Simulation summary

Crystal	Symmetry	System	Theory	Remark	Result
dimerized Ge(100) slab (2×1 reconstruction, one terminal H per dimer atom)	-	band of the symmetric C-H stretch of CH3 bonded to C (one mode per cell) at the reacting site after the step Ge-H* + Hf(NEtMe)4 → Ge-NEtMe* + HfH(NEtMe)3, simulation cell of 1.3 nm²	GGA-PBEsol	not checked against measurements; the product may have lower forms; rough, from few k-points	I$_{IR}$ per cell (in-plane, x + y) 8.5 km/mol
amorphous ternary oxide containing indium and zinc in a mole ratio of 2 to 1	-	O atom (bonded to 3 In; 3.39 Å from the defect) at an O vacancy (charge +2; the missing O was bonded to 4 In and 1 Zn; nearest metals In at 2.3 Å, In at 2.3 Å, Zn at 2.4 Å, In at 2.4 Å and In at 2.5 Å)	r²SCAN	such values missed their lab check; a learned potential made the glass	¹⁷O quadrupolar coupling constant C_Q 3.76 MHz; EFG tensor asymmetry 0.57
IrO2	P42/mnm	Li migration by the interstitial mechanism	RPBE on r2SCAN geometries	not checked against measurements	migration energy along [001] 0.20 eV; migration barrier in all three dimensions 1.91 eV; highest saddle-point energy along the Li diffusion path relative to bulk Li -0.93 eV
O-site vacancy in amorphous quaternary In–Al–Zn–O, In:Al:Zn = 3:1:2	-	-	HSE06 (relaxed in HSE06)	a learned potential made the glass; probably too shallow; leaves out levels buried in the valence band; some of its traps are shallow in r2SCAN, and may ionise in a larger cell	standard deviation among sites of the filled Kohn-Sham defect level, charge state 0 0.43 eV
intragranular diffusion of Y in bulk Rh	-	-	RPBE	the same calculation in r2SCAN missed its lab check	E$_m$ of the Y–vacancy complex on Rh sites 1.66 eV
4H-SiC	P63mc	N on C's site next to Si on C's site, 4H polytype, charge 0, spin 1/2, on the hexagonal site of C and the quasi-cubic site of C, about Cs symmetry, nucleus: Si with 4 Si at 2.15 to 2.19 Å, part of the defect, 2.17 Å from the atom with the most spin	PBEsol on HSE06 geometries	this charge is never the stable one; rough, as it's sensitive to the k-mesh; the isotropic part lacks core polarization	Fermi-contact hyperfine coupling a for silicon-29 -27.4 MHz; A$_{dip}$(²⁹Si) (A∥ = A$_{iso}$ + 2A_dip) -1.17 MHz
monoclinic hafnium oxide	P2$_1$/c, monoclinic	La$_{\mathrm{Hf}}$-Ta$_{\mathrm{Hf}}$ complex, charge +1, spin 1/2, about C1 symmetry, nucleus: Ta with 7 O at 1.89 to 2.23 Å, part of the defect, 3.91 Å from the atom with the most spin	HSE	transition-metal guests' couplings missed their lab check; the PAW potential made test molecules' isotropic parts too large; the isotropic part lacks core polarization; in a test radical the isotropic part was over 25% off the all-electron value	A$_{iso}$(¹⁸¹Ta) -0.56 MHz
HCl-induced splitting of In(OH)$_2$(H$_2$O)-SbH$_2$ (InSb model cluster) at its In–Sb bond under aqueous conditions	-	via initial addition of the incoming ligand to the metal, 1 M etchant as a preformed complex, 3 added explicit waters	PBE0-D3(BJ)/SMD//B3LYP-D4	this method missed its lab check; the vibrations don't confirm a saddle; includes the metal's uptake of water; the metal may hold too few waters	Gibbs free energy of TS3 (In-Sb bond cleavage) relative to the separated reactants at 25 °C 20.7 kJ/mol
SiO$_2$(101) (α-cristobalite, 4.9 single silanols/nm²)	-	reaction O-SiH2(NEt2)* + N2H4 → O-SiH2(NHNH2)* + HNEt2 (co-reactant's ligand exchange; following O-H* + SiH2(NEt2)2 → O-SiH2(NEt2)* + HNEt2; the grafted Si is bonded to one O of the surface), simulation cell of area 1.63 nm²	r2SCAN+rVV10	-	equilibrium length of the product's newly created Si-N bond 1.75 Å; equilibrium length of the product's newly created H-O bond 0.98 Å
reaction cyclo[CCCHCHCHCH]* → CCHCHCHCHC* on Mo/Si-terminated tetragonal MoSi2(110)	-	-	rev-vdW-DF2	this method missed its lab check	intrinsic activation energy of the surface step, from the adsorbed reactant 2.02 eV
amorphous InGaZnO_x (In/Ga/Zn molar ratio 3/2/1)	-	O atom (bonded to 1 In, 1 Ga and 1 Zn; 3.98 Å from the defect) at an O vacancy holding one H (charge -1; as H on metal; the missing O was bonded to 2 In, 1 Ga and 1 Zn; nearest metals Zn at 1.8 Å, Ga at 2.0 Å, In at 2.2 Å, In at 2.6 Å and In at 3.3 Å)	r²SCAN	such values missed their lab check; a learned potential made the glass; it may ionize in a larger cell; metals trap two of the electrons, and in HSE06 such forms are almost never as stable as charge +1; includes a lasting rearrangement of the glass	¹⁷O quadrupolar coupling constant C_Q 6.56 MHz; EFG tensor asymmetry 0.52
wurtzite AlN	P63mc	Li on Al's site, charge 0, spin 1, about Cs symmetry, nucleus: N with 3 Al at 1.89 to 1.91 Å and 1 Li at 2.20 Å, with the most spin, mean of 2 alike	HSE	-	¹⁴N isotropic hyperfine coupling constant 10.2 MHz; axial part b of the ¹⁴N hyperfine interaction (A∥ = a$_{iso}$ + 2b) 17.1 MHz; C$_Q$(¹⁴N) 5.43 MHz; asymmetry parameter of the electric-field-gradient (EFG) tensor 0.03; local spin population from Voronoi analysis 0.736 electrons; N$_s$↑ − N$_s$↓ in the atom's PAW sphere 0.017 electrons